Calculated properties

Formula, Space group, Case, Functional, Remark, Result
CsSc4Ir2Sn2, P4/mmm, -, r²SCAN, -, net spin moment 0.00 μ_B/atom
Ba2SrBeO4, "P21/m, No. 11", -, HSE06, -, calculated band-gap energy 3.83 eV
beta-Ga2O3, C2/m, interstitial H, a hydrogen-like model (on r²SCAN's band mass), a hydrogen-like estimate, "donor energy level below the bottom of the conduction band 0.03 eV; trap depth of the deepest defect level, relative to the nearest band edge 0.03 eV"
NiMn7O16(201) surface, "P2/m, No. 10", -, the study of adsorption in HSE06 (starting from r²SCAN's structures), -, adsorption energy E_ads of NH3 calculated with the HSE06 hybrid functional -1.39 eV